First-principles data

GaMn6Ge [P-6m2]; r²SCAN; abs(C_Q) for Ge 6.98 MHz; highest nuclear quadrupole resonance frequency of germanium 1.15 MHz